According to rev-vdW-DF2, one Ta atom on free-standing monolayer 1H-NbS2 with one S vacancy in the upper face (where it lands from above, in a periodic sheet of 47 atoms) has a work function Φ from the vacuum level on the atom's side of 5.61 eV. At the r2SCAN+rVV10 level, a full inhibitor layer of 3-hexyne (bound by hexyne → C6H9* + ½ H2) on bare TiN(100) slab (lateral cell area 1.78 nm², 2.8 molecules per square nanometre) (remark: its electronic state is in doubt) shows an E<sub>vac</sub> − E<sub>F</sub> of 3.19 eV. According to rev-vdW-DF2, an adlayer of atomic F on Si-terminated IrSi(011) (axes b < a < c) (1.57 nm² cell) has a φ (coverage 0.6 nm⁻²) of 5.18 eV, a mean net charge per adsorbate from Bader analysis, coverage 0.6 per nm² of -0.86 e, a φ (coverage 2.5 nm⁻²) of 5.88 eV, a mean net charge per adsorbate from Bader analysis, coverage 2.5 per nm² of -0.85 e, a φ (coverage 5.1 nm⁻²) of 6.68 eV and a mean net charge per adsorbate from Bader analysis, coverage 5.1 per nm² of -0.84 e. At the rev-vdW-DF2 level, an adlayer of dmbd on Ru(10-15) (1.69 nm² cell, dmbd: 2,3-dimethylbutadiene) shows a φ (coverage 2.4 nm⁻²) of 3.76 eV, a mean net charge per adsorbate from Bader analysis, coverage 2.4 per nm² of -0.41 e, a φ (coverage 3.0 nm⁻²) of 3.34 eV and a mean net charge per adsorbate from Bader analysis, coverage 3.0 per nm² of -0.52 e.